amorphous phase of In-Ga-Zn-O with 5:1:6 cation stoichiometry, Zn atom (with a share of the trapped electrons; neighbours O at 1.93, 2.02 and 2.14 Å; nearest metal Zn at 2.36 Å; 4.3 Å from the defect) at interstitial H (charge -1; as a hydroxyl; nearest metals Zn at 2.3 Å, In at 2.5 Å, Ga at 2.8 Å, In at 3.0 Å and Zn at 3.2 Å) by r²SCAN (remark: such values missed their lab check; a learned potential made the glass; it may ionize in a larger cell; metals trap two of the electrons, and in HSE06 such forms are almost never as stable as charge +1; includes a lasting rearrangement of the glass) → nuclear quadrupole coupling constant C_Q of ⁶⁷Zn -19.9 MHz, η$_Q$ 0.88
amorphous Ga-Zn oxide (Ga:Zn = 1:5), Zn atom (bonded to 4 O; 3.07 Å from the defect) at an O vacancy holding one H (charge +1; as H on metal; the missing O was bonded to 5 Zn; nearest metals Zn at 1.9 Å, Zn at 2.3 Å, Zn at 2.3 Å, Zn at 2.4 Å and Zn at 2.7 Å) by LAK on r2SCAN geometries (remark: such values missed their lab check; a learned potential made the glass) → nuclear quadrupole coupling constant C_Q of ⁶⁷Zn 19.6 MHz
amorphous phase of In-Ga-Zn-O with 1:1:4 cation stoichiometry, Zn atom (bonded to 4 O; 2.94 Å from the defect) at interstitial H (charge -1; as a hydroxyl; nearest metals Zn at 2.3 Å, Zn at 2.7 Å, Zn at 2.7 Å, Ga at 2.8 Å and In at 2.8 Å) by HSE06 on r2SCAN geometries (remark: such values missed their lab check; a learned potential made the glass; metals trap two of the electrons, and in HSE06 such forms are almost never as stable as charge +1; includes a lasting rearrangement of the glass) → nuclear quadrupole coupling constant C_Q of ⁶⁷Zn -13.4 MHz
amorphous In-Zn oxide (In:Zn = 1:2), Zn atom (bonded to 4 O; 2.53 Å from the defect) at an O vacancy (charge +2; the missing O was bonded to 2 In and 2 Zn; nearest metals In at 2.4 Å, In at 2.4 Å, Zn at 2.5 Å, Zn at 2.5 Å and Zn at 2.8 Å) by LAK on r2SCAN geometries (remark: such values missed their lab check; a learned potential made the glass; includes a lasting rearrangement of the glass) → nuclear quadrupole coupling constant C_Q of ⁶⁷Zn -13.8 MHz
amorphous In-Zn oxide (In:Zn = 1:3), Zn atom (bonded to 4 O; 3.42 Å from the defect) at an O vacancy (charge 0; the missing O was bonded to 1 In and 3 Zn; nearest metals Zn at 1.8 Å, Zn at 1.9 Å, In at 2.2 Å, Zn at 2.8 Å and Zn at 3.4 Å) by LAK on r2SCAN geometries (remark: such values missed their lab check; a learned potential made the glass) → nuclear quadrupole coupling constant C_Q of ⁶⁷Zn 16.3 MHz
amorphous In-Zn-O with In:Zn = 2:1, Zn atom (bonded to 4 O; to 5 O without the defect; 3.80 Å from the defect) at interstitial H (charge -1; as a hydroxyl; nearest metals Zn at 2.4 Å, Zn at 2.6 Å, In at 2.7 Å, In at 2.8 Å and In at 2.8 Å) by r²SCAN (remark: such values missed their lab check; a learned potential made the glass; it may ionize in a larger cell; metals trap two of the electrons, and in HSE06 such forms are almost never as stable as charge +1) → nuclear quadrupole coupling constant C_Q of ⁶⁷Zn -22.3 MHz, η$_Q$ 0.29
amorphous Ga-Zn oxide (Ga:Zn = 1:2), Zn atom (bonded to 4 O at 1.91 to 2.06 Å), defect-free, quenched sample 6 by HSE06 on r2SCAN geometries (remark: such values missed their lab check; a learned potential made the glass) → nuclear quadrupole coupling constant C_Q of ⁶⁷Zn 22.6 MHz
a-InGaZnO$_4$, Zn atom (neighbours O at 2.08, 2.13, 2.15 and 2.15 Å; H at 1.58 Å; nearest metal Zn at 2.73 Å; 1.58 Å from the defect) at an O vacancy with one H 2.7 Å away (charge -1; as H on metal; the missing O was bonded to 1 In and 3 Zn; the metals nearest to the vacant site are In at 1.4 Å, Zn at 2.2 Å, Zn at 2.4 Å, Zn at 3.0 Å and In at 3.2 Å) by r²SCAN (remark: such values missed their lab check; a learned potential made the glass; metals trap two of the electrons, and in HSE06 such forms are almost never as stable as charge +1; includes a lasting rearrangement of the glass) → nuclear quadrupole coupling constant C_Q of ⁶⁷Zn -23.4 MHz, η$_Q$ 0.82
amorphous In-Zn oxide (In:Zn = 1:5), Zn atom (bonded to 4 O at 1.94 to 1.98 Å), defect-free, quenched sample 6 by r²SCAN (remark: such values missed their lab check; a learned potential made the glass) → nuclear quadrupole coupling constant C_Q of ⁶⁷Zn 9.1 MHz, η$_Q$ 0.77
amorphous In-Ga-Zn oxide (In:Ga:Zn = 1:3:6), Zn atom (bonded to 4 O; to 5 O without the defect; 2.76 Å from the defect) at an O vacancy (charge +2; the missing O was bonded to 1 Ga and 3 Zn; nearest metals Zn at 2.0 Å, Zn at 2.0 Å, Ga at 2.2 Å, Zn at 2.8 Å and Ga at 3.0 Å) by LAK on r2SCAN geometries (remark: such values missed their lab check; a learned potential made the glass; includes a lasting rearrangement of the glass) → nuclear quadrupole coupling constant C_Q of ⁶⁷Zn 21.8 MHz
amorphous In-Zn oxide (In:Zn = 1:1), Zn atom (with a share of the trapped electrons; neighbours O at 1.95, 1.98 and 2.06 Å; nearest metal In at 2.75 Å; 2.77 Å from the defect) at interstitial H (charge -1; as a hydroxyl; nearest metals Zn at 2.4 Å, Zn at 2.5 Å, Zn at 2.8 Å, Zn at 2.8 Å and Zn at 2.8 Å) by LAK on r2SCAN geometries (remark: such values missed their lab check; a learned potential made the glass; it may ionize in a larger cell; metals trap two of the electrons, and in HSE06 such forms are almost never as stable as charge +1) → nuclear quadrupole coupling constant C_Q of ⁶⁷Zn 29.4 MHz, η$_Q$ 0.14
amorphous phase of In-Ga-Zn-O with 1:1:2 cation stoichiometry, Zn atom (bonded to 4 O; 3.91 Å from the defect) at an O vacancy holding two H (charge +2; as one H on metal and a hydroxyl; the missing O was bonded to 2 In and 2 Zn; nearest metals Zn at 1.9 Å, In at 2.2 Å, In at 2.5 Å, Zn at 2.6 Å and Ga at 3.3 Å) by r²SCAN (remark: such values missed their lab check; a learned potential made the glass) → nuclear quadrupole coupling constant C_Q of ⁶⁷Zn 14.2 MHz, η$_Q$ 0.29